## tantalum titanium silicide (Ta3Ti5Si8) in Pmm2, orthorhombic
PBE results
a: 3.582 Å
cell parameter along the b axis: 7.568 Å
c-axis lattice parameter: 8.936 Å
mass per unit volume: 6.902 g/cm3
mean NN distance: 2.604 Å
mean separation ⟨d⟩ between titanium and its 12 closest neighbors: 2.783 Å

## strontium cobalt phosphide (SrCo2P2) in I4/mmm, tetragonal
PBEsol results
a: 3.727 Å
c-axis lattice parameter: 11.44 Å
experimental value: a = 3.794, c = 11.61 Å (ThCr2Si2 type)

## gallium indium aluminum nitride (GaInAlN3) in C2/m, monoclinic, (100) facet, d_slab = 22.5 Å
r2SCAN results
electron affinity χ: 6.43 eV

## gallium aluminum indium nitride (Ga3AlIn2N6) in P31m, trigonal
SevenNet-0+D3(BJ) (machine-learned potential) results
compression modulus: 172 GPa

## ordered Sn1.5Si1.5N4 in P-6, hexagonal, C_N center (next to 3 Si), 1 in every 16 substituted
PBEsol results
energy of substitution: 3.68 eV

## Si6C5Ge in P31m, trigonal, V_C (q = 0) center (site 2 of 2), 36-atom supercell
r2SCAN results
average outward displacement of the defect's nearest neighbors: -0.100 Å
max. displacement of host atoms: 0.194 Å

## ordered Mg0.5Zn0.5O (11-20) in P3m1, trigonal, d_slab = 6.6 Å
PBE results
surface energy: 1.10 J m⁻²

## AlIn2GaP4 in P-42m
PBE results
calculated band gap: 1.14 eV
experimental value: Al0.25Ga0.25In0.5P (alloy, F-43m): band gap 2.25 eV (disordered alloy, at direct-indirect crossover composition)

## barium strontium copper oxide (BaSrCuO3) in C2/m, monoclinic
PBE results
compression modulus: 87 GPa

## ordered Ga0.6Al0.4P in Cm, monoclinic
PBE results
remark: doubtful: it includes the strain energy of another functional's geometry
ΔEf: -0.47 eV/atom

## scheelite-type AgO4I
LDA results
remark: doubtful
N(E) within ~0.4 eV of EF: 0.406 states/eV per atom

## GeSi2 in P3m1, trigonal, V_Si (q = 0) center (site 8 of 8), Ge-rich environment, 48 atoms per supercell
LDA results
remark: doubtful
E_f: 2.44 eV

## Cd2SSe in P3m1, (11-20) surface, 4.3 Å film
PBEsol+D3(BJ) results
ionization energy: 6.06 eV

## ordered PtS0.5Se1.5 in P3m1, trigonal
optB88-vdW results
N(E) within ~0.4 eV of EF: 0.224 states/eV per atom

## RuSn2 in I4/mcm
PET-OMat-S (machine-learned potential) results
ΔEf: -0.13 eV/atom

## tantalum tungsten selenide (TaWSe4) in P-6m2, hexagonal, (0001) biaxial strain, ε∥ = +0.5%
rev-vdW-DF2 results
a: 3.380 Å
c-axis lattice parameter: 12.91 Å